{"compound": "the gas-phase dissociative ionization e⁻ + dmbd → CH3C(CH2)CCH2 + CH3⁺ + 2 e⁻", "system": "parent molecule: 2,3-dimethyl-1,3-butadiene", "method": "r2SCAN-D4//ωB97X-D3(BJ)", "E_th (thermochemical, 0 K) [eV]": 13.57}
{"compound": "gaseous Ta(CH2Ph)Cl4", "system": "name: (benzyl)tetrachlorotantalum", "method": "binary-encounter-Bethe (BEB) theory on Hartree-Fock orbitals with an ωB97M-V threshold", "remark": "not checked against measurements; Hartree-Fock's electronic state may differ from DFT's", "σ_ion (total, electron impact, 70 eV) [Å²]": 30.0, "σ_ion (total, electron impact, 100 eV) [Å²]": 29.1, "σ_ion (total, electron impact, 200 eV) [Å²]": 23.0, "σ_ion (total, electron impact, 500 eV) [Å²]": 13.4, "σ_ion (total, electron impact, 1000 eV) [Å²]": 8.11}
{"compound": "c-silicon", "system": "interstitial Os (Os_i), charge 0, spin 1, about Td symmetry, nucleus: Si with 4 Si at 2.32 to 2.39 Å and 1 Os at 2.45 Å, 2.45 Å from the atom with the most spin, mean of 4 alike", "method": "PBEsol on HSE06 geometries", "remark": "the isotropic part lacks core polarization", "isotropic hyperfine constant a(²⁹Si) [MHz]": -8.02, "²⁹Si anisotropic HFCC A_aniso (A∥ = A_iso + 2A_aniso) [MHz]": 4.41}
{"compound": "Pca2_1 HfO2 (011) slab in vacuum (8 cation layers)", "system": "polar axis c, with 2 × (OH⁻ added on the positive face and H⁺ added on the negative face) per 37 Å² cell", "method": "r2SCAN+rVV10", "remark": "not checked against measurements; it may have no barrier to the lower form; only metastable", "(d_1,2 − d_bulk)/d_bulk for cation planes numbered from the +P face [%]": -15.4, "(d_2,3 − d_bulk)/d_bulk for cation planes numbered from the +P face [%]": 3.6, "(d_3,4 − d_bulk)/d_bulk for cation planes numbered from the +P face [%]": -4.7, "(d_4,5 − d_bulk)/d_bulk for cation planes numbered from the +P face [%]": -4.3, "(d_5,6 − d_bulk)/d_bulk for cation planes numbered from the +P face [%]": -3.3, "(d_6,7 − d_bulk)/d_bulk for cation planes numbered from the +P face [%]": 1.0}